DFT results

| compound | space group | case | functional | WF [eV] |
|---|---|---|---|---|
| orthorhombic PdNiTe | No. 62 | (100) facet, spin-restricted | DFT-PBEsol | 4.6 |